Simulation summary

Calculations on MgHfZn2 (Fm-3m, No. 225) with r2SCAN yield a calculated energy gap of 0.00 eV.
With r2SCAN+DMFT at 600 K with a fixed double counting, we obtain for TiMnCo4Ge2 (I4_1/amd, No. 141) (double counting: fixed, kelvin: 600) a magnetic-ion contribution to the states at the poorer edge of the DMFT gap (0 if there is no gap or a wide band sets it) of 0.00 %.
With r2SCAN, we obtain for GaSi3N5 (C2/m, No. 12) a net magnetic moment μ of 0.00 μB per atom.
Calculations on CuFeO2 (cuprous ferrite) (Pna2_1, No. 33) with r2SCAN+U yield a calculated Eg^dir of 1.25 eV.
Calculations on CoPdGa (Pnma) with r2SCAN yield an E_form of -0.26 eV atom⁻¹.
With r2SCAN, we obtain for NaWSi2 (I4/mmm, No. 139) an atomic volume of 18.4 Å3/atom.
Calculations on Al2(CN2)3 (R-3c) with r2SCAN yield an E_form of -0.53 eV atom⁻¹.
Calculations on Hf2Ni9Ge (P4/mmm, No. 123) with r2SCAN yield an atomic volume of 12.1 Å3/atom.